Simulation summary

Formula; Case; Functional; Remark; Result
aqueous reaction of water with the TiO2 model cluster Ti(OH)F2-OTi(OH)3 that breaks the Ti–O bond; hydrolysis in pure water, 3 additional explicit water molecules; ωB97M-V/C-PCM//B3LYP-D4; "this method missed its lab check; includes the metal's uptake of water; the metal may hold too few waters; forms with a further bridge, which can be much lower, were left out"; "Gibbs free energy of association of the separated reactants into the reactant complex at 25 °C -41.7 kJ/mol; activation free energy ΔG‡ for breaking the Ti-O bond at 25 °C (referenced to infinitely separated reactants) 18.9 kJ/mol; relative free energy of the product complex (PC) at 25 °C, with the sum of the isolated reactants set to zero -13.4 kJ/mol"
the aqueous cleavage of the Si-Si bond of Si(OH)-Si at a corner of a ten-atom cage cut from silicon and capped with H, as on a (111) face (a cluster model of silicon) by water (helped by NH3); 3 further explicit waters, etchant at 1 mol/L, direct path with no adduct; r2SCAN-D4/SMD//B3LYP-D4; this method missed its lab check; "Gibbs free energy of association of the separated reactants into the reactant complex at 25 °C 3.1 kJ/mol; Gibbs energy of activation Δ‡G at 25 °C for step 1 (silicon–oxygen bond formation, silicon–silicon bond cleavage and hydrogen transfer) referenced to the separated reactants 50.3 kJ/mol; Gibbs energy with respect to the infinitely separated reactants of the intermediate with the bond cleaved and a new group attached to the centre at 25 °C 42.9 kJ/mol; relative Gibbs energy of TS2 (hydrogen transfer, 25 °C, separated reactants as zero) 36.8 kJ/mol; relative free energy of the product complex (PC) at 25 °C, with the sum of the isolated reactants set to zero -55.4 kJ/mol"
cleavage of the Si–O bond in Si(CH3)F2-OSiH3, a molecular model of low-k organosilicate glass, by aqueous HF; 3 extra explicit H2O, [etchant] = 1 M, associative pathway; r2SCAN-D4/SMD//B3LYP-D4; this method missed its lab check; "Gibbs free energy of association of the separated reactants into the reactant complex at 25 °C 31.8 kJ/mol; relative Gibbs free energy of TS1 (Si-F bond forming and 2 H transfers, 25 °C, separated reactants set to zero) 47.3 kJ/mol; relative free energy ΔG of the adduct IM1 at 25 °C (separated reactants taken as zero) 35.3 kJ/mol; relative Gibbs energy of TS2 (hydrogen transfer, 25 °C, separated reactants as zero) 45.0 kJ/mol; Gibbs free energy of the second intermediate (adduct) relative to the separated reactants at 25 °C 45.9 kJ/mol; free energy of the third transition state (Si-O bond breaking) with respect to the isolated reactants at 25 °C 48.7 kJ/mol"
In-Sb hydrolysis step in acidic wet etching of InSb (modeled by the In(OH)2(H2O)-SbH2 cluster) with aqueous H3O⁺; hydrolysis in 1 M etchant with 3 extra explicit solvent waters; LC-ωPBE-D3(BJ)/SMD//B3LYP-D4; "this method missed its lab check; includes the metal's uptake of water; the metal may hold too few waters"; "Gibbs free energy of association of the separated reactants into the reactant complex at 25 °C -36.8 kJ/mol; free energy ΔG of the uncleaved intermediate (no group other than water added to the metal) measured from the separate reactants at 25 °C 22.4 kJ/mol; ΔG‡(TS2) with respect to the separated reactants for In–Sb bond scission at 25 °C 39.0 kJ/mol; relative free energy of the product complex (PC) at 25 °C, with the sum of the isolated reactants set to zero 15.3 kJ/mol"